Calculated properties

[TASK] ordered In₀.₅Ga₀.₅N (#164): onset energy of strong light absorption (abs. coeff. 10/μm) = 3.843 eV, R at 589 nm = 22.31 %, RI at 589 nm = 2.790, extinction coefficient κ (λ = 589 nm) = 0.032, RI at 193 nm = 3.171, extinction coefficient κ (λ = 193 nm) = 1.854